* Ca2CoIrN2 (space group Pmmm): DFT (r2SCAN) total DOS at the Fermi energy calculated with SOC 0.16 per eV per atom, cohesive energy including spin-orbit coupling 4.85 eV per atom
* TaNbBeB (space group Amm2): DFT (r2SCAN) real part of the dielectric function at 633 nm 5.9, imaginary part of the relative permittivity at 633 nm 20
* Ag6Se2F (space group C2/m): DFT (r2SCAN) average volume per atom 18 Å^3/atom
* NbO(PO4) (space group Pnma): DFT (r2SCAN) shortest P–O bond length 1.53 angstrom, shortest Nb–O bond length 1.78 angstrom